{"compound": "clean (111) surface of platinum", "system": "surface Pt atom (bonded to 9 Pt, and to Mo of the adsorbate; 0.1 Å above the adsorbate-free surface's top heavy atom) beside the adsorbed product of the step MoO2Cl2 → MoO2Cl* + Cl*, coverage 0.94 × 10¹⁴ cm⁻²", "method": "PBEsol ΔSCF on r²SCAN+rVV10 geometries", "remark": "its lab check passed, but had no case like this; the program warned about the relaxation's electronic state; the product may have lower forms", "Pt 4f7/2 BE (vs. EF, one-point calibration to experiment) [eV]": 71.46, "Pt 4f7/2 BE shift from the substrate signal [eV]": 0.40}
{"compound": "bare RuAl(110)", "system": "Pt atom (bonded to 3 C, and to 2 Al and 2 Ru of the surface) of intact adsorbed Pt(MeCp)Me3, coverage 1.00 per nm²", "method": "RPBE ΔSCF on r²SCAN+rVV10 geometries", "remark": "its lab check passed, but had no case like this; partly dissociated, with a bond stretched by over 18%; its calibration, in a metal, may not carry over; at best metastable, as a reacted form is lower; less sure for a transition metal in a compound", "Pt 4f7/2 BE (vs. EF, one-point calibration to experiment) [eV]": 72.07}